Pd2Si (P-62m), Nb on Pd's site, the lowest of the inequivalent sites, rich limits set by the pure elements or spontaneous vacancies, ignoring other compounds
functional: optB86b-vdW on r2SCAN geometries
remark: not checked against measurements
solution energy of Nb under Pd-rich conditions, relative to bulk Nb: 0.91 eV
solution energy of Nb under Si-rich conditions, relative to bulk Nb: -0.10 eV

amorphous gallium-zinc oxide (5:1 Ga:Zn), O atom (bonded to 2 Ga and 1 Zn; 2.41 Å from the defect) at an O vacancy (charge 0; the missing O was bonded to 2 Ga and 1 Zn; nearest metals Ga at 1.4 Å, Ga at 1.6 Å, Zn at 2.3 Å, Ga at 2.8 Å and Ga at 3.2 Å)
functional: DFT-r2SCAN
remark: such values missed their lab check; a learned potential made the glass
¹⁷O NMR quadrupolar coupling parameter C_Q: 5.87 MHz
asymmetry parameter η of the electric field gradient tensor: 0.54

bare hexagonal La2O3(0001) surface, Xe atom (bonded to La of the surface) of reacted XeF2 (split into Xe (on La) and 2 × F (on La)), surface coverage 0.83 nm⁻²
functional: r2SCAN ΔSCF on r2SCAN+rVV10 geometries
remark: its lab check passed, but had no case like this; other products may be lower; a little less sure, as it converged slowly
Xe 3d5/2 core-level binding energy (CLBE, from the surface's pre-adsorption vacuum level, aligned to one measured peak): 676.07 eV

reaction Ni(tmeda)Cl2* + Si* → Ni(tmeda)Cl* + SiCl* on Ni/Si-terminated NiSi(010) (axes b < a < c), tmeda: tetramethylethylenediamine
functional: harmonic transition-state theory on rev-vdW-DF2
remark: this method missed its lab check on barriers; only an estimate, as no saddle converged; further bonds break past the saddle
300 °C reverse rate constant per site at unit coverages, log10(k/s⁻¹): 4.8

adsorbate-free Ge(100) with buckled Ge-Ge dimers in a p(2×2) arrangement, Pt atom (bonded to 4 C, and to 2 Ge of the surface) of intact adsorbed Pt(MeCp)Me3, surface coverage 0.78 nm⁻²
functional: HSE06 ΔSCF on r2SCAN+rVV10 geometries
remark: not checked against measurements; partly dissociated, with a bond stretched by over 18%; at best metastable, as a reacted form is lower; less sure for a transition metal in a compound
core-level Pt 4f7/2 binding-energy shift (relative to Pt bonded to 8 C in gaseous Pt(MeCp)Me3): -1.35 eV

defect complex of an oxygen vacancy and an added hydrogen atom near the a-Al2O3/a-SiO2 heterointerface, 2.6 Å from interface 1 on the amorphous Al2O3 side
functional: HISS
remark: one site in one model; shallow levels aren't counted; the passivant doesn't stay bonded at the defect; includes a wider rearrangement of the stack; its depth differs with its charge
stable charge state at the VBM of amorphous Al2O3: 3 e
q at EF = E_CBM of amorphous Al2O3: -1 e

bromine loss from adsorbed SiBr2I2 (SiBr2I2* → SiBrI2* + Br*) on the Mo/Si-terminated (110) slab of tetragonal MoSi2
functional: rev-vdW-DF2
remark: the barrier may be too low, as DFT didn't follow the whole path
dTS(Br-Si), breaking bond: 3.63 Å
ν_imag of the transition state (magnitude, slab frozen): 28 cm-1
total net Bader charge of the adsorbed species in the TS geometry: -0.80 e
ZPE correction to Ea,fwd: 0.00 eV

ordered In0.25Al0.75P (P-43m), W_In, ordered alloy
functional: DFT-HSE06
remark: spin-orbit coupling matters here, and is left out; less sure for a partly filled d or f shell; the host's gap may be too narrow
charge-state transition level (0/+) referenced to the VBM: 1.55 eV
donor ionization energy (0/+): 0.85 eV
acceptor ionization energy (-/0): 2.03 eV
charge-state transition level (-/0) under the CBM: 0.37 eV

bare m-HfO2(-111), reaction WCl5 → WCl4* + Cl* (dissociative adsorption), A = 1.31 nm² per surface cell
functional: HSE06-D3(BJ)//r2SCAN+rVV10
remark: not checked against measurements
energy of adsorption before reaction, with negative values for bound states: -3.99 eV
energy of reaction, from isolated reactants to product: -4.22 eV
energy change from the separated reactants to the product, at the best site located: -4.33 eV

In on Hf's site near the interface of amorphous HfO2 on amorphous In3GaZn2O8, 0.0 Å into the amorphous In3GaZn2O8 from interface 1, at a site bonded to 6 O
functional: DFT-HSE06
remark: one site in one model; this method missed its lab check
17O isotropic hyperfine interaction at the main spin-bearing atom, charge state 0: -59.5 MHz

amorphous In-Ga-Zn oxide (In:Ga:Zn = 5:1:6), O vacancy holding one H (charge 0; as H on metal; the missing O was bonded to 2 In and 2 Zn; nearest metals Zn at 1.9 Å, In at 2.0 Å, In at 2.0 Å, Zn at 2.3 Å and Zn at 3.1 Å)
functional: DFT-HSE06
remark: not checked against measurements; a learned potential made the glass; it may ionize in a larger cell
relative energy referenced to the average of the two adjacent charge states (if positive, not stable at any Fermi level): 0.79 eV

bond scission in AlH(CH3)2* to give AlH(CH3)* and CH3* on Al-terminated Al3Ti(110) with a pre-existing F adlayer of 15.0 atoms per nm², in-plane cell area 1.4 nm²
functional: harmonic transition-state theory on optB88-vdW//rev-vdW-DF2
remark: the same calculation in rev-vdW-DF2 missed its lab check on clean surfaces' barriers; the surface itself rearranges; an adsorbed state may be short-lived; the layer has a lower arrangement that the search missed; the barrier may be too high, as the path starts above the reactants' lowest state; the saddle has no imaginary mode on a rigid slab; the layer rearranges into a higher form than its reference, and a lower one may exist; may include a further rebuilding of the surface; the saddle is mainly another motion than the bond's breaking
log10 kf(200 °C) in s⁻¹: -5.2
log10 kf(300 °C) in s⁻¹: -2.1
log10 kf(400 °C) in s⁻¹: 0.0